First-principles data

## CH3C(C)CH2 adsorbed on the Ru(0001) surface
rev-vdW-DF2 results
shortest bond from adsorbate C to surface Ru: 2.00 Å
longest C-C bond length within the adsorbate: 1.50 Å
longest C-H bond length within the adsorbate: 1.14 Å